Ir4AlB3 [Pmmm]; r²SCAN; electrons per atom (filled shells, Ir 5d) 7.9; band centre from the Fermi level (filled shells, Ir 5d) -4.29 eV; electrons per atom (filled shells, Al 3p) 2.1; band centre from the Fermi level (filled shells, Al 3p) -5.65 eV; electrons per atom (filled shells, B 2p) 2.4; band centre from the Fermi level (filled shells, B 2p) -5.66 eV
Mg₄NiPt₂ [R-3m]; r²SCAN; electrons per atom (filled shells, Ni 3d) 9.1; band centre from the Fermi level (filled shells, Ni 3d) -1.12 eV; electrons per atom (filled shells, Pt 5d) 9.5; band centre from the Fermi level (filled shells, Pt 5d) -3.34 eV
Ti₃Ni₂Si₄ [C2/m]; r²SCAN; electrons per atom (filled shells, Ti 3d) 3.0; band centre from the Fermi level (filled shells, Ti 3d) -2.14 eV; electrons per atom (filled shells, Ni 3d) 8.9; band centre from the Fermi level (filled shells, Ni 3d) -2.78 eV; electrons per atom (filled shells, Si 3p) 3.1; band centre from the Fermi level (filled shells, Si 3p) -4.26 eV
Sc2RuPt [Fm-3m]; r²SCAN; electrons per atom (filled shells, Sc 3d) 1.8; band centre from the Fermi level (filled shells, Sc 3d) -2.74 eV; electrons per atom (filled shells, Ru 4d) 7.6; band centre from the Fermi level (filled shells, Ru 4d) -2.16 eV; electrons per atom (filled shells, Pt 5d) 8.9; band centre from the Fermi level (filled shells, Pt 5d) -4.26 eV